We ran rev-vdW-DF2 on an adlayer of vtms on Al/Cu-terminated θ-CuAl2(101) (1.41 nm² cell, vtms: vinyltrimethylsilane, SiC5H12) and found that its surface work function at 0.7 adsorbates/nm² is 4.35 eV, its mean Bader partial charge summed over each adsorbate, at 0.7 adsorbates per square nanometer is -1.28 e, its surface work function at 1.4 adsorbates/nm² is 4.21 eV, its mean Bader partial charge summed over each adsorbate, at 1.4 adsorbates per square nanometer is -1.20 e, its surface work function at 2.1 adsorbates/nm² is 4.13 eV and its mean Bader partial charge summed over each adsorbate, at 2.1 adsorbates per square nanometer is -1.24 e.
We ran r2SCAN on an unsupported (112) film with a thickness of 0.81 nm, made of Pt$_2$Si (#139) (4 atomic layers) (remark: this method missed its lab check on elements' work functions) and found that its work function Φ is 5.27 eV.
When an unsupported (110) film with a thickness of 1.83 nm, made of TiAl (#123) (indices of the four-atom cell, 13 atomic layers, both faces Al-terminated) is calculated with RPBE on rescaled r2SCAN geometries (remark: this method missed its lab check on elements' work functions), the work function Φ is 4.06 eV.
When a free-standing 1.05 nm thick (0001) film of VSi2 (P6222) (5 atomic layers) is calculated with r2SCAN (remark: this method missed its lab check on elements' work functions; magnetic here, unlike the bulk, perhaps spuriously), the work function Φ is 4.03 eV.
When an unsupported (001) film with a thickness of 1.09 nm, made of HfSi$_2$ (#63) (6 atomic layers) is calculated with PBEsol on rescaled r2SCAN geometries (remark: this method missed its lab check on elements' work functions), the work function Φ is 4.35 eV.
When clean ZrN(100) (0.84 nm² cell) is calculated with r2SCAN+rVV10, the Φ is 2.29 eV.
We ran r2SCAN+rVV10 on the clean Co(0001) surface after uptake of 4.8 H atoms/nm² (0.63 nm² cell) (remark: this method missed its lab check on level shifts) and found that its Φ is 5.00 eV and its change in surface work function compared with the surface before modification is -0.08 eV.
We ran r2SCAN+rVV10 on the clean Al(100) surface after uptake of 9.4 N atoms/nm² (1.27 nm² cell) (remark: a rebuilt layer, which a real surface needn't reach; this method missed its lab check on level shifts) and found that its Φ is 3.76 eV and its change in surface work function compared with the surface before modification is -0.66 eV.
When a freestanding 0.81-nm-diameter nanowire oriented along the [110] direction of Mo$_3$Al (#223) (24 atoms per repeat, as Al6Mo18) is calculated with PBEsol on rescaled r2SCAN geometries (remark: this method missed its lab check on elements' work functions), the work function Φ is 3.67 eV.
When an unsupported (100) film with a thickness of 1.1 nm, made of CoSi (#198) (20 atomic layers, both faces Co/Si-terminated and cut 0.87 Å above the next Co/Si layer, with 5.2 Cl atoms/nm² adsorbed in an ordered layer on the top face) is calculated with r2SCAN (remark: this method missed its lab check on elements' work functions; magnetic here, unlike the bulk, perhaps spuriously), the (Φ$_{top}$ + Φ$_{bottom}$)/2 is 4.93 eV.
We ran PBEsol on rescaled r2SCAN geometries on a freestanding 0.73-nm-diameter nanowire oriented along the [100] direction of PdSi (#62) (16 atoms per repeat, as Pd8Si8) (remark: this method missed its lab check on elements' work functions; partly reconstructed from the ideal cut) and found that its work function Φ is 4.65 eV.
When the clean Ru(10$\bar{1}$0) surface after uptake of 13.1 H atoms/nm² (0.92 nm² cell) is calculated with r2SCAN+rVV10 (remark: r2SCAN+rVV10's magnetism here may be an artefact; this method missed its lab check on level shifts), the Φ is 5.47 eV and the change in surface work function compared with the surface before modification is 0.61 eV.
We ran PBEsol on rescaled r2SCAN geometries on a free-standing 1.24 nm thick (111) film of TiSi2 (Fddd) (with a the shortest axis and c the longest, 20 atomic layers, both faces Si-terminated and cut 0.28 Å above the next Si layer, with 4.4 O atoms/nm² adsorbed in an ordered layer on the top face) (remark: this method missed its lab check on elements' work functions; partly reconstructed from the ideal cut) and found that its (Φ$_{top}$ + Φ$_{bottom}$)/2 is 5.04 eV.
We ran rev-vdW-DF2 on CH$_3$C adlayer on the Al-terminated Ni$_2$Al$_3$ (10$\bar{1}$1) facet (1.21 nm² cell) and found that its surface work function at 0.8 adsorbates/nm² is 3.76 eV, its mean Bader partial charge summed over each adsorbate, at 0.8 adsorbates per square nanometer is -2.27 e, its surface work function at 4.1 adsorbates/nm² is 3.49 eV, its mean Bader partial charge summed over each adsorbate, at 4.1 adsorbates per square nanometer is -2.20 e, its surface work function at 5.0 adsorbates/nm² is 3.56 eV and its mean Bader partial charge summed over each adsorbate, at 5.0 adsorbates per square nanometer is -2.11 e.
When an unsupported (10$\bar{1}$0) film with a thickness of 0.51 nm, made of Ti (#194) (4 atomic layers, both faces Ti-terminated and cut 0.85 Å above the next layer) is calculated with r2SCAN (remark: this method missed its lab check on elements' work functions; magnetic here, unlike the bulk, perhaps spuriously), the work function Φ is 3.97 eV.
We ran PBEsol on rescaled r2SCAN geometries on a free-standing 0.57 nm thick (001) film of TaP (I41md) (4 atomic layers, unlike faces with the top one Ta-terminated, with 9 H atoms/nm² adsorbed in an ordered layer on the top face) (remark: this method missed its lab check on elements' work functions; the relaxation wasn't fully converged) and found that its (Φ$_{top}$ + Φ$_{bottom}$)/2 is 5.26 eV.
We ran r2SCAN on an unsupported (111) film with a thickness of 1.19 nm, made of Au (#225) (5 atomic layers, with 6.8 H atoms/nm² adsorbed in an ordered layer on the top face) (remark: this method missed its lab check on elements' work functions; the adsorbed layer is unstable against desorbing as molecules) and found that its (Φ$_{top}$ + Φ$_{bottom}$)/2 is 5.09 eV.
When an unsupported (0001) film with a thickness of 2.23 nm, made of Re (#194) (10 atomic layers) is calculated with PBEsol on rescaled r2SCAN geometries (remark: this method missed its lab check on elements' work functions), the work function Φ is 5.03 eV.
We ran RPBE on rescaled r2SCAN geometries on an unsupported (110) film with a thickness of 1.12 nm, made of Mo$_3$Si (#223) (13 atomic layers, both faces Si-terminated) (remark: this method missed its lab check on elements' work functions) and found that its work function Φ is 4.46 eV.
When O adatom layer on the (100) face of iridium (1.19 nm² cell) is calculated with rev-vdW-DF2, the surface work function at 0.8 adsorbates/nm² is 5.88 eV, the mean Bader partial charge summed over each adsorbate, at 0.8 adsorbates per square nanometer is -0.73 e, the surface work function at 2.5 adsorbates/nm² is 6.03 eV, the mean Bader partial charge summed over each adsorbate, at 2.5 adsorbates per square nanometer is -0.73 e, the surface work function at 5.0 adsorbates/nm² is 6.29 eV and the mean Bader partial charge summed over each adsorbate, at 5.0 adsorbates per square nanometer is -0.71 e.
When an adlayer of NH$_2$ on Al-terminated D023-ZrAl$_3$(110) (1.47 nm² cell) is calculated with rev-vdW-DF2, the surface work function at 0.7 adsorbates/nm² is 3.86 eV, the mean Bader partial charge summed over each adsorbate, at 0.7 adsorbates per square nanometer is -0.88 e, the surface work function at 2.0 adsorbates/nm² is 3.20 eV, the mean Bader partial charge summed over each adsorbate, at 2.0 adsorbates per square nanometer is -0.89 e, the surface work function at 4.1 adsorbates/nm² is 2.63 eV and the mean Bader partial charge summed over each adsorbate, at 4.1 adsorbates per square nanometer is -0.93 e.
We ran r2SCAN on an unsupported (111) film with a thickness of 1.09 nm, made of Nb$_3$Al (#223) (15 atomic layers, both faces Al-terminated) (remark: this method missed its lab check on elements' work functions) and found that its work function Φ is 3.98 eV.
We ran rev-vdW-DF2 on an adlayer of RhCp on Rh(100) (1.16 nm² cell) and found that its surface work function at 0.9 adsorbates/nm² is 4.57 eV, its mean Bader partial charge summed over each adsorbate, at 0.9 adsorbates per square nanometer is -0.19 e, its surface work function at 1.7 adsorbates/nm² is 4.21 eV, its mean Bader partial charge summed over each adsorbate, at 1.7 adsorbates per square nanometer is 0.14 e, its surface work function at 2.6 adsorbates/nm² is 3.78 eV and its mean Bader partial charge summed over each adsorbate, at 2.6 adsorbates per square nanometer is 0.00 e.